Computed values

Hf4AgZnAl6 in C2/m was studied in PET-OMAD-S (machine-learned potential), where its energy of formation equals -0.42 eV/atom.

TiMoC2 in R-3m was studied in PW91 (remark: doubtful: it includes the strain energy of another functional's geometry), where its energy of formation equals -0.51 eV/atom.

ScBi2FeO6 in R3 was studied in DFT (LDA) (remark: not the ground state; doubtful: it includes the strain energy of another functional's geometry), where its energy of formation equals -1.96 eV/atom.

Within DFT-PBEsol, YScTaNbO8 in P2 is found to have an energy of formation of -3.24 eV/atom.